Crystal & Symmetry & System & Theory & Remark & Result \\
\hline
CaMgPd₂Si₂ & P-3m1, #164 & on the lattice of CaMgPd2Ga2 & r²SCAN & - & average nearest-neighbor distance ⟨d_NN⟩ 2.696 Å; average distance from the Si site to its 10 nearest neighbors 2.859 Å \\
Ba₃CaS₄ & P4/mmm, #123 & on the lattice of Ba3CaSe4 & r²SCAN & - & average nearest-neighbor distance ⟨d_NN⟩ 3.100 Å; average distance from the S site to its 6 nearest neighbors 3.253 Å \\
Ca₂Al₂In & Immm, #71 & on the lattice of Ca2Zn2In & r²SCAN & - & average nearest-neighbor distance ⟨d_NN⟩ 2.850 Å; average distance from the Al site to its 3 nearest neighbors 2.686 Å \\
NaSrInF6 & P312 & on the lattice of NaSrGaF6 & HSE06 & - & average nearest-neighbor distance ⟨d_NN⟩ 2.110 Å; average distance from the In site to its 6 nearest neighbors 2.059 Å \\
NiWO4 & P2/c & +1.5% biaxial strain in the (010) plane, other dimensions held & HSE06 & not the ground state & average nearest-neighbor distance ⟨d_NN⟩ 1.880 Å; shortest Ni–X distance (X in the first shell) 2.089 Å; longest Ni bond length in the first coordination shell 2.114 Å \\
In₄SSe₃Te₂ & R3m, #160 & on the lattice of Sb4SSe3Te2 & r2SCAN+D3(BJ) & - & average nearest-neighbor distance ⟨d_NN⟩ 2.775 Å; d_avg (In site to first-shell neighbours) 2.848 Å \\
CdGa2S4 & I-4 & on the lattice of CoGa2S4 & r²SCAN & doubtful: two programs disagree under PBEsol & average nearest-neighbor distance ⟨d_NN⟩ 2.288 Å \\
Ag₂PbSiTe₄ & I-42m, #121 & on the lattice of Ag2CdSiTe4 & r²SCAN & - & average nearest-neighbor distance ⟨d_NN⟩ 2.624 Å; average distance from the Pb site to its 4 nearest neighbors 3.056 Å \\
Al₃Co₄Si₄ & I-43m, #217 & on the lattice of Mg3Co4Si4 & r²SCAN & - & average nearest-neighbor distance ⟨d_NN⟩ 2.298 Å; average distance from the Al site to its 8 nearest neighbors 2.810 Å \\
CaIrCu & Imma & on the lattice of CaIrPd & r²SCAN & - & average nearest-neighbor distance ⟨d_NN⟩ 2.771 Å; average distance from the Cu site to its 12 nearest neighbors 2.920 Å \\
Ti2Pd2Ni2InAl & P-4m2 & on the lattice of Ti2Pd2Au2InAl & r²SCAN & - & average nearest-neighbor distance ⟨d_NN⟩ 2.719 Å; average distance from the Ni site to its 13 nearest neighbors 2.906 Å \\
Pb₂Ge₃ & R-3m, #166 & on the lattice of Sn2Ge3 & r²SCAN & - & average nearest-neighbor distance ⟨d_NN⟩ 2.546 Å; average distance from the Pb site to its 4 nearest neighbors 2.778 Å \\
HfZrSnS₆ & P312, #149 & on the lattice of HfZrSnSe6 & r2SCAN+D3(BJ) & - & average nearest-neighbor distance ⟨d_NN⟩ 2.588 Å; average distance from the S site to its 3 nearest neighbors 2.597 Å \\
Y5C & R-3m & on the lattice of La5C & r2SCAN+D3(BJ) & - & average nearest-neighbor distance ⟨d_NN⟩ 3.114 Å; d_avg (Y site to first-shell neighbours) 3.527 Å \\
PbSiO₄ & P2/c, #13 & on the lattice of SnSiO4 & r²SCAN & - & average nearest-neighbor distance ⟨d_NN⟩ 1.789 Å; average distance from the Pb site to its 6 nearest neighbors 2.116 Å \\
MnAu₅ & Cmmm, #65 & on the lattice of MnPd5 & r²SCAN & - & average nearest-neighbor distance ⟨d_NN⟩ 2.731 Å; average distance from the Au site to its 12 nearest neighbors 2.765 Å \\
Hf₃PtS₃Se₅ & P3m1, #156 & +2% biaxial strain in the (0001) plane, other dimensions held & r2SCAN+rVV10 & - & average nearest-neighbor distance ⟨d_NN⟩ 2.587 Å; shortest Se–X distance (X in the first shell) 2.510 Å; longest Se bond length in the first coordination shell 2.687 Å \\
IrPt₄ & I4/m, #87 & +2% uniaxial strain along [110], other dimensions held & r²SCAN & - & average nearest-neighbor distance ⟨d_NN⟩ 2.761 Å; shortest Pt–X distance (X in the first shell) 2.759 Å; longest Pt bond length in the first coordination shell 2.855 Å \\
CsK2BiF6 & R3 & on the lattice of CsRb2BiF6 & HSE06 & - & average nearest-neighbor distance ⟨d_NN⟩ 2.441 Å; average distance from the K site to its 6 nearest neighbors 2.774 Å \\
CsRbLiInH₆ & P3m1, #156 & +1.6% biaxial strain in the (0001) plane, other dimensions held & r²SCAN & - & average nearest-neighbor distance ⟨d_NN⟩ 2.211 Å; shortest Li–X distance (X in the first shell) 2.055 Å; longest Li bond length in the first coordination shell 2.058 Å \\
BaMgIn₂ & Fm-3m, #225 & on the lattice of CaMgIn2 & r²SCAN & - & average nearest-neighbor distance ⟨d_NN⟩ 3.201 Å; average distance from the Ba site to its 8 nearest neighbors 3.201 Å \\
Sn₂Ge₂SSe₃ & Pm, #6 & +3% biaxial strain in the (001) plane, other dimensions held & r2SCAN+rVV10 & - & average nearest-neighbor distance ⟨d_NN⟩ 2.608 Å; shortest Sn–X distance (X in the first shell) 2.619 Å; longest Sn bond length in the first coordination shell 2.760 Å \\
platinic oxide (PtO₂) & P6₃mc, #186 & +2% biaxial strain in the (0001) plane, other dimensions held & r2SCAN+D3(BJ) & - & average nearest-neighbor distance ⟨d_NN⟩ 2.050 Å; shortest Pt–X distance (X in the first shell) 2.050 Å; longest Pt bond length in the first coordination shell 2.051 Å \\
AgCu2I4 & P-42m & +2.4% biaxial strain in the (001) plane, other dimensions held & r²SCAN & - & average nearest-neighbor distance ⟨d_NN⟩ 2.647 Å; shortest Ag–X distance (X in the first shell) 2.824 Å; longest Ag bond length in the first coordination shell 2.824 Å \\
Y₄Sc & I4/m, #87 & on the lattice of La4Sc & r²SCAN & - & average nearest-neighbor distance ⟨d_NN⟩ 3.602 Å; average distance from the Y site to its 12 nearest neighbors 3.646 Å \\
HgCd₂S₂Te & P3m1, #156 & on the lattice of HgZn2S2Te & r²SCAN & - & average nearest-neighbor distance ⟨d_NN⟩ 2.475 Å; average distance from the Cd site to its 4 nearest neighbors 2.500 Å \\
WRuAl2 & Amm2 & on the lattice of WRuIr2 & r²SCAN & - & average nearest-neighbor distance ⟨d_NN⟩ 2.683 Å; average distance from the Al site to its 12 nearest neighbors 2.722 Å \\
Rb2LaScS4 & P-3m1 & on the lattice of Rb2YScS4 & r²SCAN & - & average nearest-neighbor distance ⟨d_NN⟩ 2.866 Å; average distance from the La site to its 6 nearest neighbors 2.835 Å \\
SrCd4 & I4/mmm & on the lattice of SrIn4 & r²SCAN & - & average nearest-neighbor distance ⟨d_NN⟩ 3.061 Å; d_avg (Cd site to first-shell neighbours) 2.924 Å \\
PtNiSe₄ & P2/m, #10 & on the lattice of PtNiS4 & r2SCAN+D3(BJ) & - & average nearest-neighbor distance ⟨d_NN⟩ 2.368 Å; average distance from the Se site to its 3 nearest neighbors 2.401 Å \\
MoFe₃Si₂ & P4/mmm, #123 & +1.6% uniaxial strain along [001], other dimensions held & r²SCAN & - & average nearest-neighbor distance ⟨d_NN⟩ 2.394 Å; shortest Mo–X distance (X in the first shell) 2.639 Å; longest Mo bond length in the first coordination shell 2.715 Å \\
Ta₂Zr₃ & Fmmm, #69 & on the lattice of Ta2Nb3 & r²SCAN & - & average nearest-neighbor distance ⟨d_NN⟩ 2.789 Å; average distance from the Zr site to its 8 nearest neighbors 2.895 Å \\